DFT results

| Formula | Space group | System | Method | Computed VBM–CBM gap [eV] |
|---|---|---|---|---|
| Ga2SiTe | I-42d, #122 | -1% uniaxial strain along [001] | hybrid DFT (HSE06) | 1.42 |
| SrB2C2 | P4/mbm, #127 | - | DFT-PBEsol | 0.00 |
| PdAu2Zn2 | R-3m, #166 | -1.5% biaxial strain in the (0001) plane | DFT (r2SCAN) | 0.00 |
| CsLiZnSe2 | I-4m2 | on the lattice of CsLiZnS2 | hybrid DFT (HSE06) | 3.41 |